Within r2SCAN, Ge₂P₂S₆ in P2₁/c is found to have a Ge RMS displacement per axis at 298 K of 0.141 angstrom, a P RMS displacement per axis at 298 K of 0.110 angstrom and a S RMS displacement per axis at 298 K of 0.136 angstrom.
Within r²SCAN+rVV10, ZnIn2SnSb4 in I-42m (at 300 K) is found to have a frequency at which the normalised accumulated lattice thermal conductivity for 100 nm crystallites reaches 50% of 45 cm^-1 and a frequency at which the normalised accumulated lattice thermal conductivity for 100 nm crystallites reaches 90% of 109 cm^-1.
Ni2AuGe4 in R-3m was studied in PBEsol+SOC, where its ρa(300 K) equals 11 μΩ·cm and its electrical resistivity along the c axis at 300 K equals 26 μΩ·cm.
N-type conduction in Al₂SrO₄ in Ama2 was studied in r²SCAN+SOC, where its Seebeck coefficient (1e+18 cm⁻³ doping, 600 K) equals -483 μV K⁻¹, its Seebeck coefficient (1e+19 cm⁻³ doping, 600 K) equals -288 μV K⁻¹ and its Seebeck coefficient (1e+20 cm⁻³ doping, 600 K) equals -116 μV K⁻¹.
mitrofanovite Pt₃Te₄ in R-3m was studied in PBEsol+SOC, where its energy of the highest-frequency phonon mode equals 23 meV.
Zr₃Li₁₄K₂O₁₄ in Immm was studied in r2SCAN, where its mean force-constant self-term for K equals 30 N/m, its mean force-constant self-term for Li equals 94 N/m, its mean force-constant self-term for Zr equals 393 N/m and its mean force-constant self-term for O equals 174 N/m.
SrBa₄Te₅ in R-3m was studied in r²SCAN+SOC, where its intrinsic Seebeck coefficient at 900 K with DOS scattering equals -348 μV K⁻¹.
Within r2SCAN, AuScGe in F-43m is found to have a Sc RMS displacement per axis at 298 K of 0.082 angstrom, an Au RMS displacement per axis at 298 K of 0.082 angstrom and a Ge RMS displacement per axis at 298 K of 0.079 angstrom.